| crystal | system | theory | remark | adsorption energy of the intact molecule, negative when bound [eV] |
|---|---|---|---|---|
| amorphous SiO₂ surface with an OH density of 4.1 nm⁻² | TaCl5 adsorbed on a full inhibitor layer of (dimethylamino)trimethylsilane (bound by SiMe3(NMe2) + H* → SiC3H9* + C2H7N; 2.8 per nm²), 1.45 nm² of surface per supercell | HSE06-D3(BJ)//r2SCAN+rVV10 | not checked against measurements; one patch of a glass that a learned potential made; the slab has a lower form | -0.69 |
| clean (110) surface of tungsten | HfCl4 adsorbed on a full inhibitor layer of benzaldehyde (bound by benzaldehyde → C7H5O* + ½ H2; 2.0 per nm²), 1.48 nm² of surface per supercell | optB88-vdW//r2SCAN+rVV10 | not checked against measurements; the inhibitors move aside, over an unknown barrier | -1.30 |
| clean (0001) surface of ruthenium | trimethylaluminium adsorbed on a full inhibitor layer of butanethiol (bound by BuSH → C4H9S* + ½ H2; 5.7 per nm²), less one molecule per cell,, 1.57 nm² of surface per supercell | optB88-vdW//r2SCAN+rVV10 | not checked against measurements | -0.56 |
| amorphous HfO2 with 6.7 OH per nm² | HfCl4 adsorbed on a full inhibitor layer of pyrrole (bound by pyrrole + OH* → C4H4N* + H2O; 3.3 per nm²), 1.19 nm² cell | ωB97M-V//r2SCAN+rVV10 | not checked against measurements; one patch of a glass that a learned potential made | -1.03 |
| a-Si₃N₄ surface bearing 4.3 NH₂ groups and 4.3 NH groups per nm² | HfCl4 adsorbed on a full inhibitor layer of benzotriazole (bound by benzotriazole + NH2* → C6H4N3* + NH3; 3.4 per nm²), 1.16 nm² of surface per supercell | r2SCAN+rVV10 | not checked against measurements; one patch of a glass that a learned potential made; the slab has a lower form | -0.66 |